DFT results

According to PBEsol on HSE06 geometries, the F_O-Nb_Hf associate in m-hafnium(IV) oxide (charge +1, spin 1/2, on the O site with 3 Hf at a mean 2.08 Å, about C1 symmetry, nucleus: Hf with 7 O at 2.04 to 2.25 Å, 3.37 Å from the atom with the most spin) (remark: hardly checked against measurements for such a metal; the isotropic part lacks core polarization) has a ¹⁷⁷Hf isotropic hyperfine parameter a_iso of 23.1 MHz and a ¹⁷⁷Hf dipolar HFC A_dip (A∥ = A_iso + 2A_dip) of 0.60 MHz.